DFT results

Hg4SrBiAs (R3m), 1:1 superlattice by DFT (PBEsol) -> average DOS within approximately ±0.4 eV of the Fermi level 0.336 states/eV per atom
AgHfZrPd (P4mm) by DFT (PBEsol) -> average DOS within approximately ±0.4 eV of the Fermi level 0.526 states/eV per atom
Sc4AuCuAgCd (R3m), 1:1 superlattice by optPBE-vdW -> average DOS within approximately ±0.4 eV of the Fermi level 0.967 states/eV per atom
ordered TiTa0.5Nb0.5Bi (P21/m), 2:2 superlattice by DFT (PBEsol) (remark: doubtful: the average over energy may be far from the value at the Fermi level itself, and can even change the other way) -> average DOS within approximately ±0.4 eV of the Fermi level 0.714 states/eV per atom
ordered Hf0.5Ti0.5Cl3 (P-31m) by rev-vdW-DF2 -> average DOS within approximately ±0.4 eV of the Fermi level 0.510 states/eV per atom
Al (Cmcm) by SOGGA -> average DOS within approximately ±0.4 eV of the Fermi level 0.412 states/eV per atom
TiV2Mo (Immm) by DFT (PBEsol) -> average DOS within approximately ±0.4 eV of the Fermi level 1.344 states/eV per atom
TaSeS (R3m), 1:1 superlattice by r²SCAN+D3(BJ) -> average DOS within approximately ±0.4 eV of the Fermi level 0.622 states/eV per atom
ordered Hf0.5Ti0.5PdNiAl (Pmn21), 2:2 superlattice by r²SCAN+rVV10 -> average DOS within approximately ±0.4 eV of the Fermi level 0.639 states/eV per atom
La2CoPdGe4Si2 (P4mm), 2:2 superlattice by MS-PBEl -> average DOS within approximately ±0.4 eV of the Fermi level 0.334 states/eV per atom
ZrTa2N (P4/nmm) by DFT (r2SCAN) -> average DOS within approximately ±0.4 eV of the Fermi level 0.633 states/eV per atom
ordered InAs0.5P0.5 (P4/mmm), 3:3 superlattice by hybrid DFT (HSE06) -> average DOS within approximately ±0.4 eV of the Fermi level 0.385 states/eV per atom
SrGa3Al (I4mm) by DFT (PBEsol) -> average DOS within approximately ±0.4 eV of the Fermi level 0.245 states/eV per atom
zeta-phase Ta4C3 by DFT (PBEsol) -> average DOS within approximately ±0.4 eV of the Fermi level 0.255 states/eV per atom
Na2TiCrSe4 (P2/m) by LAK -> average DOS within approximately ±0.4 eV of the Fermi level 0.326 states/eV per atom, degree of spin polarisation around E_F 98.74 %, maximum local spin moment 3.291 Bohr magnetons
HfInN2 (P4/nmm), 4:4 superlattice by DFT (PBEsol) -> average DOS within approximately ±0.4 eV of the Fermi level 0.205 states/eV per atom
YLuTa2N4 (P-3m1), 1:1 superlattice by r²SCAN+rVV10 -> average DOS within approximately ±0.4 eV of the Fermi level 0.031 states/eV per atom
HfTiCr4 (F-43m), 1 + 1 superlattice by hybrid DFT (HSE06) -> average DOS within approximately ±0.4 eV of the Fermi level 0.425 states/eV per atom, Hill shear modulus 71.58 GPa, Young's modulus (Voigt–Reuss–Hill average) 193.8 GPa, Poisson's ratio (Voigt–Reuss–Hill average) 0.354, polycrystalline longitudinal elastic wave velocity v_l 6.010 km s⁻¹, shear sound speed (polycrystalline) 2.859 km s⁻¹
CaCe3Se2S2 (Pmm2), 2:2 superlattice by DFT (PBEsol) -> average DOS within approximately ±0.4 eV of the Fermi level 3.010 states/eV per atom, degree of spin polarisation around E_F 54.39 %, maximum local spin moment 0.790 Bohr magnetons
δ-Pd2Al3 (P-3m1) by DFT (PBEsol) -> average DOS within approximately ±0.4 eV of the Fermi level 0.238 states/eV per atom
NbPd (P4/nmm) by DFT (PBEsol) -> average DOS within approximately ±0.4 eV of the Fermi level 0.791 states/eV per atom, single-crystal elastic constant C11 225.4 GPa, single-crystal elastic constant C12 247.8 GPa, single-crystal elastic constant C13 154.1 GPa, single-crystal elastic constant C33 296.6 GPa, single-crystal elastic constant C44 93.19 GPa
IrPtSi2 (P21/c), 2:2 superlattice by hybrid DFT (HSE06) -> average DOS within approximately ±0.4 eV of the Fermi level 0.118 states/eV per atom
HfZrSe2Te2 (P-3m1), 2 + 2 superlattice by BEEF-vdW -> average DOS within approximately ±0.4 eV of the Fermi level 0.247 states/eV per atom
ordered Mo0.5W0.5Cr2 (F-43m), 1:1 superlattice by DFT (PBEsol) -> average DOS within approximately ±0.4 eV of the Fermi level 1.332 states/eV per atom
SrPd2Ga (Pmmn) by optB88-vdW -> average DOS within approximately ±0.4 eV of the Fermi level 0.344 states/eV per atom
BaPtInGe2 (I4mm) by hybrid DFT (HSE06) -> average DOS within approximately ±0.4 eV of the Fermi level 0.280 states/eV per atom
SrCaRh2O2 (P-4m2), 1 + 1 superlattice by DFT (r2SCAN) -> average DOS within approximately ±0.4 eV of the Fermi level 0.714 states/eV per atom
Ni2Pd2Si (Cmm2), 2:2 superlattice by DFT (PBEsol) -> average DOS within approximately ±0.4 eV of the Fermi level 0.801 states/eV per atom
AuF2 (Immm) by PBEsol+D3 -> average DOS within approximately ±0.4 eV of the Fermi level 0.334 states/eV per atom
MgCdSe2 (P4/mmm) by DFT (r2SCAN) -> average DOS within approximately ±0.4 eV of the Fermi level 0.125 states/eV per atom
BaCaHg2Ge2 (P-3m1), 1 + 1 superlattice by MS2 -> average DOS within approximately ±0.4 eV of the Fermi level 0.235 states/eV per atom
Mn4Fe (I4/m) by DFT (PBEsol) -> average DOS within approximately ±0.4 eV of the Fermi level 1.578 states/eV per atom, degree of spin polarisation around E_F 41.55 %, maximum local spin moment 2.075 Bohr magnetons